Calculated properties

NbV3CN3 in P3m1, on the lattice of NbW3CN3 by r2SCAN meta-GGA → computed E_g 0.0 eV
MgZrRu4 in F-43m, +1% biaxial strain in the (001) plane by r2SCAN+D3(BJ)-ATM → computed E_g 0.0 eV
Ba3TiS4O in R3m by SCAN → computed E_g 2.5 eV
pyrochlore Lu2Ti2O7 in Fd-3m, at 3 GPa by HSE06 hybrid DFT → computed E_g 4.3 eV
MgHg2O3 in #164 by HSE06 hybrid DFT → computed E_g 0.0 eV
ordered Ca2SiSe3.5S0.5 in #6, +0.8% biaxial strain in the (100) plane by HSE06 hybrid DFT → computed E_g 3.4 eV
Mn2FeSi in #216 by DFT-LDA (remark: not the ground state; doubtful) → computed E_g 0.0 eV
TiZnAl in P-6m2, on the lattice of TiZnGa by DFT-LDA → computed E_g 0.0 eV
RbLiZnSe2 in #119 by r2SCAN meta-GGA → computed E_g 2.5 eV
ordered Al0.25Ga0.75P0.5Sb0.5 in #6 by DFT (PBEsol) → computed E_g 0.2 eV
WMoIrCo in #47, -1.2% biaxial strain in the (001) plane by HISS → computed E_g 0.0 eV
NH4At in #44, +2% biaxial strain in the (001) plane, other dimensions held by PBEsol0 → computed E_g 4.4 eV
rhombohedral bismuth, +0.8% biaxial strain in the (11-20) plane by r2SCAN meta-GGA → computed E_g 0.0 eV; vs experiment: unstrained Bi (R-3m): smallest direct gap 0.01 eV (0 K, L-point gap of a semimetal, indirect band overlap)
HfSH2 in #160 by vdW-DF-cx → computed E_g 0.3 eV
YTeCl in P4/nmm by HSEsol → computed E_g 1.2 eV
aluminium phosphate (AlPO4) in #4, +2.4% biaxial strain in the (001) plane by r2SCAN meta-GGA → computed E_g 6.2 eV; vs experiment: unstrained AlPO4 (phase not stated): optical gap 8.1 eV
Ba2AlNbO6 in Fm-3m, +1.2% uniaxial strain along [111] by optB88-vdW → computed E_g 2.9 eV
Fr2CsBiH2F4 in #139 by HSE06 hybrid DFT → computed E_g 3.0 eV
nickel monoaluminide (NiAl) in #191 by r2SCAN+SOC → computed E_g 0.0 eV; vs experiment: NiAl (CsCl structure, Pm-3m): band gap 0 eV (metallic, no gap)
LiCd2GaTe4 in #121, at 3 GPa by DD-RSH-CAM → computed E_g 2.6 eV
ordered Sn0.5Si0.5O2 in #173 by r2SCAN meta-GGA → computed E_g 3.8 eV
aluminum monotelluride (AlTe) in #225, -1.5% uniaxial strain along [001] by SCAN → computed E_g 0.0 eV
CsLiTe in P4/nmm by DFT (PBEsol) → computed E_g 2.2 eV
BaWO4 in I41/amd by HSE06 hybrid DFT → computed E_g 6.2 eV
LaZnGe in #187 by HSEsol → computed E_g 0.0 eV
BeZnS2 in #160 by DFT (PBEsol) → computed E_g 2.7 eV
Na2LiAg3C6 in #155, +2.25% uniaxial strain along [11-20], other dimensions held by DFT (PBEsol) → computed E_g 2.0 eV
Hf3Te5Se in #146 by rev-vdW-DF2 → computed E_g 0.0 eV
ordered Sn0.75Ge0.25S0.5Se1.5 in #156, +0.8% biaxial strain in the (0001) plane by HSE06+D3(BJ) → computed E_g 0.8 eV
Y3AsS2 in #164 by r2SCAN meta-GGA → computed E_g 0.0 eV
TiPdGe in #189 by HSEsol → computed E_g 0.0 eV
LiLuNiSn in #216, -1% biaxial strain in the (001) plane by OFR2 → computed E_g 0.5 eV